DFT results

[DFT-PBEsol] RuAl (ruthenium aluminide) in Pm-3m, Al randomly substituted for Ru, 11.8 per 100 lattice sites, or 24% of the Ru sites: typical spacing from one ruthenium atom to the closest other ruthenium atom = 3.00 Å, typical shortest Ru–Al distance for each Ru atom = 2.50 Å, typical spacing from one aluminum atom to the closest other aluminum atom = 2.66 Å
[DFT-PBEsol] RuSi (ruthenium monosilicide) in Pm-3m, Si randomly substituted for Ru, 2.8 per 100 lattice sites, or 6% of the Ru sites: typical spacing from one ruthenium atom to the closest other ruthenium atom = 2.91 Å, typical shortest Ru–Si distance for each Ru atom = 2.49 Å, typical spacing from one silicon atom to the closest other silicon atom = 2.84 Å
[DFT-PBEsol] Ru2Al3 in I4/mmm, Al randomly substituted for Ru, 6.0 per 100 lattice sites, or 15% of the Ru sites: typical spacing from one ruthenium atom to the closest other ruthenium atom = 3.06 Å, typical shortest Ru–Al distance for each Ru atom = 2.51 Å, typical spacing from one aluminum atom to the closest other aluminum atom = 2.66 Å